Computed values

compound  case  theory  remark  stable charge with the Fermi level at the VBM of orthorhombic Hf0.5Zr0.5O2 [e]  stable charge with the Fermi level at the CBM of orthorhombic Hf0.5Zr0.5O2 [e]
an O vacancy with added F near the interface of orthorhombic Hf0.5Zr0.5O2(100) on amorphous SiO2  5.9 Å into the orthorhombic Hf0.5Zr0.5O2 from interface 1  HISS  one site in one model; shallow levels aren't counted  1  0.00
O-vacancy defect near the Hf0.5Zr0.5O2(100) (orthorhombic)/Al2O3 (amorphous) interface  interface 2, depth 3.9 Å into a-Al2O3, 3 aluminum neighbors  HISS  one site in one model; shallow levels aren't counted; a nearby site is lower; a lower state of another sort isn't counted; includes a wider rearrangement of the stack; a lower structure may be missing  2  0.00